First-principles data

Formula; Symmetry; System; Method; Remark; Result
Ga3Au6Sr2; R-3c; -; r2SCAN; -; magnetic moment 0.00 μ_B/atom
BaSiF6 (barium fluorosilicate); R-3; -; r2SCAN; -; magnetic moment 0.00 μ_B/atom
Ru2CoCaB2; Cmmm; double counting: fixed, kelvin: 600; r2SCAN+DMFT at 600 K with a fixed double counting; -; magnetic-ion contribution to the states at the poorer edge of the DMFT gap (0 if there is no gap or a wide band sets it) 0.00 %
Ti8O13; R-3; -; r2SCAN+U; -; "modulus of rigidity 67 GPa; modulus of elasticity in tension 176 GPa"
KFeO2; Immm; -; the RPA on the spins' coupling (on r2SCAN+U's orbitals); -; E_AFM − EFM (RPA) -211 meV per magnetic atom
Pd2S3; Pmmn; -; HSE06; -; "computed smallest direct band-gap energy Eg,dir 1.19 eV; computed SOC-corrected band gap 1.06 eV"
Ga2ZnSc3 (10-10); P-3m1; -; r2SCAN; -; surface energy σ 1.44 J m-2
NiNdGe2; Cmcm; -; r2SCAN; 4f moments left out; magnetic moment 0.00 μ_B/atom
MoTiN2 (210); P4/mmm; -; r2SCAN; perhaps lowered by a distortion; surface energy σ 1.38 J m-2
TiTe3 (titanium tritelluride); P21/m; (10-1) surface plane; r2SCAN+rVV10; -; surface energy σ 0.25 J m-2
Fe5CoAl6; Cmmm; no spin; r2SCAN; -; formation energy from the elements -0.15 eV atom⁻¹
MnMgTe2; I-42d; -; r2SCAN; -; formation energy from the elements -0.82 eV atom⁻¹